r2SCAN+SOC predicts that the point defect Sb_Ge in chalcopyrite CdGeAs2 (1 out of 10) (remark: doubtful: it includes the strain energy of another functional's geometry) has a substitutional energy of 1.14 eV.

PBEsol gives the point defect Pb_Cu (6-fold site) in CaCu4P2 (R-3m) (1 out of 16) a substitutional energy of 2.73 eV.

vdW-DF gives the point defect Al_Mn in ilmenite-type NaMnCl3 (1 out of 6) (remark: doubtful: it includes the strain energy of another functional's geometry) a substitutional energy of 1.02 eV.

HSE06+D3(BJ) predicts that Ge substituting for Ga in GaI2 (C2/m) (1 in 8) (remark: doubtful) has a substitutional energy of 1.75 eV.

PET-OMat-S (machine-learned potential) gives the point defect Si_P in GaAl4P4As (I-4) (1 out of 16) a substitutional energy of 2.06 eV.

r²SCAN predicts that S substituting for O (site 6 of 8) in BiNbO4 (P-1) (1 in 16) has a substitutional energy of 3.40 eV.

r²SCAN predicts that Ag substituting for Po in Hg2PoTe (P4/mmm) (1 in 8) (remark: doubtful) has a substitutional energy of 0.40 eV.

PBEsol predicts that the point defect Ga_B in TaAlB (C2/c) (1 out of 10) has a substitutional energy of 2.78 eV.

LDA predicts that boron-site copper in c-boron arsenide (1 in 27) (remark: doubtful: it includes the strain energy of another functional's geometry) has a substitutional energy of 2.21 eV.

HSE06 predicts that Na substituting for Sr (20-fold site) in Sr3Pd7In2 (R-3m) (1 in 12) has a substitutional energy of 0.64 eV.

SevenNet-l3i5+D3(BJ) (machine-learned potential) predicts that the point defect F_Cl in RbRuCl6 (R-3m) (1 out of 24) has a substitutional energy of -1.50 eV.

OFR2 predicts that the point defect Sc_Ca in CaCu2O3 (Pmmn) (1 out of 8) (remark: doubtful: it includes the strain energy of another functional's geometry) has a substitutional energy of -1.79 eV.

MACE-MPA-0 (machine-learned potential) predicts that the point defect S_P (next to 1 Al and 3 Ga) in Ga2AlBP4 (P3m1) (1 out of 16) has a substitutional energy of -0.42 eV.

r²SCAN predicts that the point defect Zn_Pd in YPt5Pd2 (Pbam) (1 out of 8) has a substitutional energy of -0.86 eV.

PBEsol gives the point defect Lu_Sr in rock-salt SrO (Fm-3m) (1 out of 16) a substitutional energy of 0.02 eV.

AM05 gives the point defect Al_Mg in MgYCu (Pbcm) (1 out of 8) (remark: doubtful: it includes the strain energy of another functional's geometry) a substitutional energy of -0.69 eV.

BEEF-vdW gives Se substituting for P in Ba8Pd3P (R-3m) (1 in 4) (remark: doubtful: it includes the strain energy of another functional's geometry) a substitutional energy of -1.36 eV.

r²SCAN gives Pt substituting for In in thortveitite-type In2Ge2O7 (C2/m) (1 in 6) a substitutional energy of 4.96 eV.

r2SCAN+SOC predicts that the point defect Zn_Al in Sc2InAlN4 (Cmmm) (1 out of 6) has a substitutional energy of 3.60 eV.

PET-OMat-S (machine-learned potential) gives the point defect Si_P (site 5 of 7) in Ga2Al5P7 (R3m) (1 out of 21) a substitutional energy of 2.49 eV.

r2SCAN+SOC gives the point defect Sb_Si (site 2 of 2) in Pd2Si (P31m) (1 out of 9) (remark: doubtful: it includes the strain energy of another functional's geometry) a substitutional energy of 0.69 eV.

PBEsol predicts that Si substituting for Ge in La3In4Ge (I4/mcm) (1 in 4) has a substitutional energy of 0.44 eV.

MS-PBEl predicts that the point defect S_O (site 3 of 4) in V2TiMoO8 (Cmm2) (1 out of 16) (remark: doubtful: it includes the strain energy of another functional's geometry) has a substitutional energy of 4.07 eV.

HSE06 gives Sn substituting for Al in Ce3AlC (Pm-3m) (1 in 8) (remark: doubtful: it includes the strain energy of another functional's geometry) a substitutional energy of -1.82 eV.